crystal; symmetry; case; method; calculated band-gap energy [eV]
Mg2Cd3S4Se; Imm2; +0.75% biaxial strain in the (001) plane; DFT (LDA); 1.42
CuCrSe2; R3m; -; DFT (LDA); 0.00